Simulation summary

crystal, space group, case, method, remark, result
Cu6GeSi, "Pmm2, no. 25", -3% strain applied along the [100] axis, BEEF-vdW, -, electronic density of states near the Fermi level (within about 0.2 eV) 0.272 states/eV per atom
In3Ti2, "Fdd2, no. 43", -, mBEEF, -, electronic density of states near the Fermi level (within about 0.2 eV) 0.603 states/eV per atom
Ca2Pd6Ga, C2/m, +1% uniaxial strain along [100], GGA-PBEsol, -, electronic density of states near the Fermi level (within about 0.2 eV) 0.371 states/eV per atom; energy difference ΔE with respect to the unstrained lattice 0.578 meV per atom; longitudinal stress in uniaxial tension (+) or compression (−) 1.077 GPa
Pd3Sn4, "C2/m, no. 12", -, MS-B86bl, -, electronic density of states near the Fermi level (within about 0.2 eV) 0.346 states/eV per atom
GaAl3N2As2, Cm, -0.5% biaxial strain in the (010) plane, AM05, -, electronic density of states near the Fermi level (within about 0.2 eV) 0.038 states/eV per atom
L12 TaCo3, Pm-3m, -3% uniaxial strain along [111], vdW-DF2, -, electronic density of states near the Fermi level (within about 0.2 eV) 0.903 states/eV per atom; mean Fermi velocity ⟨vF⟩ 2.700 10⁵ m/s
SrPtCuGa2, P4/nmm, "+1.5% biaxial strain in the (001) plane, other dimensions held", HSE, doubtful, electronic density of states near the Fermi level (within about 0.2 eV) 0.388 states/eV per atom
Mo5W3, "Imm2, no. 44", -, DFT-LDA, -, electronic density of states near the Fermi level (within about 0.2 eV) 0.560 states/eV per atom